Computed values

Na₂InBiCl₆ in R3 / MGGAC (remark: doubtful) / orientationally averaged effective hole mass (harmonic average): 2.328 m0
LiAgAl2Se4 in I-42m / HSE06 (remark: doubtful) / orientationally averaged effective hole mass (harmonic average): 0.985 m0
Cu₄ZnCdSi₂S₄Se₄ in P1, +1% uniaxial strain parallel to [010] / PBEsol / orientationally averaged effective hole mass (harmonic average): 0.348 m0 / strain energy: 0.490 meV/atom / axial stress under uniaxial loading (tensile positive): 0.836 GPa
NaBaAgHfS4 in I-4 / PBEsol / orientationally averaged effective hole mass (harmonic average): 0.825 m0 / elastic stiffness constant C11: 70.64 GPa / elastic stiffness constant C12: 44.03 GPa / elastic stiffness constant C13: 26.42 GPa / elastic stiffness constant C33: 52.19 GPa
Ga₄Y₃N₇ in R3m / r²SCAN / orientationally averaged effective hole mass (harmonic average): 0.557 m0
CBr₃F in Pnma, at a pressure of 6 GPa / HSE06+D3(BJ) (remark: doubtful) / orientationally averaged effective hole mass (harmonic average): 1.400 m0
C₁₀H₃Br₂Cl₂IN₂ in P1 / r2SCAN+rVV10 (remark: doubtful) / orientationally averaged effective hole mass (harmonic average): 8.096 m0
ZnHg₂Te₃ in Cmc2₁ / r²SCAN (remark: doubtful: the gap is so narrow that the bands may be inverted) / orientationally averaged effective hole mass (harmonic average): 0.061 m0
C₄H₃N₃ in Pc / r2SCAN+D3(BJ) (remark: doubtful) / orientationally averaged effective hole mass (harmonic average): 5.734 m0
AsSF in P21 / r2SCAN+D3(BJ) / orientationally averaged effective hole mass (harmonic average): 1.160 m0
ZrSn2S4Se2 in Cm, +2.4% uniaxial strain along [010] / rev-vdW-DF2 (remark: doubtful: the gap is so narrow that the bands may be inverted) / orientationally averaged effective hole mass (harmonic average): 0.642 m0
GdAgOS in P4/nmm / HSE06 / orientationally averaged effective hole mass (harmonic average): 0.625 m0 / polycrystalline shear modulus in the Voigt-Reuss-Hill approximation: 35.71 GPa / polycrystalline Young's modulus (Hill): 93.71 GPa / elastic stiffness constant C11: 164.2 GPa / elastic stiffness constant C12: 63.77 GPa / elastic stiffness constant C13: 51.12 GPa
cubic perovskite KMnCl₃, at a pressure of 2 GPa / HSE06 / orientationally averaged effective hole mass (harmonic average): 1.041 m0 / maximum atom-resolved spin moment: 4.530 Bohr magnetons [expt.: KMnCl3 (α, Pnma) at ambient pressure: ordered moment 4.6 μB (for Mn)]
beta-PbO, +1.6% axial strain along [001] at fixed cross-section / r2SCAN+D3(BJ) (remark: doubtful) / orientationally averaged effective hole mass (harmonic average): 9.175 m0
Al₅As₄Sb in I4̄, +1.5% uniaxial strain parallel to [001] / PBEsol / orientationally averaged effective hole mass (harmonic average): 0.225 m0 / strain energy: 1.129 meV/atom / axial stress under uniaxial loading (tensile positive): 1.040 GPa
Pb₂HfZrO₆ in Fm3̄m, lattice fixed to that of Pb₂HfTiO₆ / PBEsol / orientationally averaged effective hole mass (harmonic average): 0.415 m0
HgZn4SeTe4 in Cm, at 6 GPa / r²SCAN / orientationally averaged effective hole mass (harmonic average): 0.380 m0
Pb₅ZnSTe₅ in P3m1 / r²SCAN / orientationally averaged effective hole mass (harmonic average): 1.061 m0
TlH₂N in P2₁/m, under biaxial strain of +0.5% in the (001) plane / r2SCAN-L / orientationally averaged effective hole mass (harmonic average): 0.858 m0
Sc₂GeO₄ in R3̄m, at a pressure of 6 GPa / r²SCAN / orientationally averaged effective hole mass (harmonic average): 2.252 m0
SrZnO2 in R-3m / vdW-DF2 / orientationally averaged effective hole mass (harmonic average): 1.432 m0 / polycrystalline shear modulus in the Voigt-Reuss-Hill approximation: 17.25 GPa / polycrystalline Young's modulus (Hill): 47.39 GPa / elastic stiffness constant C11: 86.15 GPa / elastic stiffness constant C12: 36.53 GPa
CaPtO₃ in Cmcm / GLLB-SC / orientationally averaged effective hole mass (harmonic average): 2.246 m0
BaAl2SnO6 in R-3, on the lattice of BaAl2PbO6 / r²SCAN / orientationally averaged effective hole mass (harmonic average): 2.005 m0
LuInCl₂Br₄ in C2 / optB88-vdW / orientationally averaged effective hole mass (harmonic average): 1.359 m0